* α-alumina (R-3c), nitrogen–vacancy complex (N_O–V_Al), charge -1, spin 1/2, about C1 symmetry, nucleus: Al with 6 O at 1.84 to 1.96 Å, 2.72 Å from the atom with the most spin: PBEsol on HSE06 geometries ²⁷Al CQ 3.31 MHz, integrated spin magnetization in the atom's Voronoi volume 0.011 electrons
* wurtzite AlN (P63mc), B on Al's site next to a vacancy of Al, charge 0, spin 3/2, about C1 symmetry, nucleus: Al with 4 N at 1.87 to 1.93 Å, 1.93 Å from the atom with the most spin: PBEsol on HSE06 geometries ²⁷Al CQ 4.27 MHz, integrated spin magnetization in the atom's Voronoi volume 0.001 electrons